a single Ta adatom on suspended single-layer 1H-MoS2 containing one S vacancy in its upper face, at 6% biaxial tension (where it lands from above, in a periodic sheet of 80 atoms) was studied in HSE06+rVV10 on r2SCAN+rVV10 geometries, where its HOMO level, with the atom-side vacuum level as zero equals -5.92 eV and its energy of the lowest unoccupied state referenced to the atom-side vacuum level equals -5.12 eV.
Within r2SCAN+rVV10, single Sr atom on S-deficient freestanding monolayer GaS, one S atom removed from the top surface (where it lands from above, in a periodic sheet of 63 atoms) is found to have a HOMO level, with the atom-side vacuum level as zero of -4.21 eV and an energy of the lowest unoccupied state referenced to the atom-side vacuum level of -2.73 eV.
one Cr atom on free-standing monolayer 1H-MoS2 with one S vacancy in the upper face, at 2% biaxial tension (where it lands from above, in a periodic sheet of 80 atoms) was studied in r2SCAN+rVV10, where its HOMO level, with the atom-side vacuum level as zero equals -5.55 eV and its energy of the lowest unoccupied state referenced to the atom-side vacuum level equals -4.93 eV.
Within r2SCAN+rVV10, single Cd atom on freestanding 1T-HfS2 monolayer with one S vacancy in the top S layer (where it lands from above, in a periodic sheet of 47 atoms) is found to have a HOMO level, with the atom-side vacuum level as zero of -4.80 eV and an energy of the lowest unoccupied state referenced to the atom-side vacuum level of -4.71 eV.
Within HSE06+rVV10 on r2SCAN+rVV10 geometries, single cesium adatom on suspended monolayer PtS2 (1T polytype) without defects (where it lands, in a periodic sheet of 48 atoms) (remark: the spin state depends on the k-mesh) is found to have a HOMO level, with the atom-side vacuum level as zero of -3.38 eV and an energy of the lowest unoccupied state referenced to the atom-side vacuum level of -2.78 eV.
Within r2SCAN+rVV10, Nb adatom on free-standing 1H-MoTe2 monolayer with a Mo monovacancy (where it lands, in a periodic sheet of 62 atoms) is found to have a HOMO level, with the atom-side vacuum level as zero of -4.67 eV and an energy of the lowest unoccupied state referenced to the atom-side vacuum level of -4.23 eV.
lone rhenium atom on a free-standing one-layer 1H-WSe2 membrane with one missing Se atom in the top face (where it lands from above, in a periodic sheet of 80 atoms) was studied in HSE06+rVV10 on r2SCAN+rVV10 geometries, where its HOMO level, with the atom-side vacuum level as zero equals -5.38 eV and its energy of the lowest unoccupied state referenced to the atom-side vacuum level equals -3.46 eV.
one In atom on free-standing monolayer 1H-MoS2 with one S vacancy in the upper face, at 6% biaxial tension (where it lands from above, in a periodic sheet of 80 atoms) was studied in HSE06+rVV10 on r2SCAN+rVV10 geometries, where its HOMO level, with the atom-side vacuum level as zero equals -5.89 eV and its energy of the lowest unoccupied state referenced to the atom-side vacuum level equals -5.00 eV.